Simulation summary

According to HSE06 on r2SCAN geometries, an O atom (bonded to 1 In, 2 Ga and 1 Zn at 1.91 to 2.25 Å) in amorphous InGaZnO4 quenched at 270 K/ps (quenched sample no. 5, free of defects) (remark: such values missed their lab check; a learned potential made the glass; the sign means little, as η is near 1) has a quadrupole coupling C_Q of ¹⁷O of -2.31 MHz.